formula; space group; case; functional; remark; result
one excess Ti atom in hydrogenated a-SiCN at 21 at.% H; -; charge state +1, E_F at midgap, averaged over the lowest-energy site of each cell; DFT-r2SCAN; "not checked against measurements; the glass is a bond-switching model; the guest binds to a flaw of the glass in some cells"; "solution energy with bulk titanium as the reference state -1.72 eV; insertion energy relative to an isolated Ti atom -6.37 eV"
Hf; P6_3/mmc, no. 194; substitutional Nb impurity; RPBE on r2SCAN geometries; not checked against measurements; E_sol(Nb) vs. bulk Nb 0.56 eV
amorphous Ni60Nb40 with one added Zr atom; -; initially placed in the largest voids and relaxed, averaged over sites; PBEsol on r2SCAN geometries; "not checked against measurements; a learned potential made the glass"; solution energy with bulk zirconium as the reference state 0.84 eV
Al1 Ni1; Pm-3m, no. 221; K dopant on an Al site; RPBE on r2SCAN geometries; not checked against measurements; heat of solution of potassium (references: bulk K and bulk Al) 6.05 eV
amorphous Ga2O3 with one added Co atom; -; charge state +2, E_F at midgap, averaged over the lowest-energy site of each cell; r2SCAN+rVV10 on r2SCAN geometries; "not checked against measurements; a learned potential made the glass"; "solution energy with bulk cobalt as the reference state -1.60 eV; insertion energy relative to an isolated Co atom -6.49 eV"
Co1 Si2; Fm-3m, no. 225; Fe dopant on a Co site; RPBE on r2SCAN geometries; not checked against measurements; heat of solution of iron (references: bulk Fe and bulk Co) 0.66 eV
an extra Ru atom in amorphous Ge2As3Se5; -; charge 0, mean over cells' lowest sites; HSE06 on r2SCAN geometries; "not checked against measurements; a learned potential made the glass; the guest binds to a flaw of the glass in some cells; the glass settled further in some cells"; insertion energy relative to an isolated Ru atom -5.70 eV
NbAl3; I4/mmm; interstitial B, most stable site, B next to 4 Al and 2 Nb, B taken from B2H6 with release of H2; r2SCAN+rVV10 on rescaled r2SCAN geometries; not checked against measurements; "solution energy without ZPE correction 1.71 eV; solution energy including r2SCAN zero-point energy 1.40 eV"
N1 V1; P-6m2, no. 187; K dopant on a vanadium site, Δμ_i ≤ 0 and vacancy E_f ≥ 0 as the only bounds on the rich limits, no limits from other compounds; PBEsol on r2SCAN geometries; "not checked against measurements; a structure wasn't relaxed in its final electronic state"; "solution energy of K under V-rich conditions, relative to bulk K 9.98 eV; solution energy of K under N-rich conditions, relative to bulk K 7.22 eV"
B2 Nb1; P6/mmm, no. 191; Pt interstitial; RPBE on r2SCAN geometries; "not checked against measurements; it pushes an atom of B off its site"; E_sol(Pt) vs. bulk Pt 6.47 eV
amorphous W39Si23N38 with one added Pt atom; -; initially placed in the largest voids and relaxed, averaged over sites; RPBE on r2SCAN geometries; "not checked against measurements; a learned potential made the glass"; solution energy with bulk platinum as the reference state 0.20 eV
W; Pm-3n, no. 223; bound vacancy–boron pair, B in V_W at the preferred W site, CN = 8 W, vacancy cost included, B supplied by B2H6 with H2 given off; r2SCAN+rVV10 on rescaled r2SCAN geometries; not checked against measurements; "solution energy without ZPE correction 2.58 eV; solution energy including r2SCAN zero-point energy 2.21 eV"
N5 Ta4; I4/m, no. 87; Hf dopant on a Ta site, Δμ_i ≤ 0 and vacancy E_f ≥ 0 as the only bounds on the rich limits, no limits from other compounds; optB86b-vdW on r2SCAN geometries; not checked against measurements; "solution energy of Hf under Ta-rich conditions, relative to bulk Hf -1.28 eV; solution energy of Hf under N-rich conditions, relative to bulk Hf -3.83 eV"
HfC; Fm-3m; interstitial Li; PBEsol on r2SCAN geometries; not checked against measurements; E_sol(Li) vs. bulk Li 3.64 eV
Si2 W1; I4/mmm, no. 139; Hf dopant on a W site; optB86b-vdW on r2SCAN geometries; "not checked against measurements; may not be converged with the cell's size"; heat of solution of hafnium (references: bulk Hf and bulk W) 0.28 eV
AuAl2; Fm-3m; Cu on Au's site, rich limits set by the pure elements or spontaneous vacancies, ignoring other compounds; RPBE on r2SCAN geometries; not checked against measurements; "solution energy of Cu under Au-rich conditions, relative to bulk Cu 0.80 eV; solution energy of Cu under Al-rich conditions, relative to bulk Cu -0.45 eV"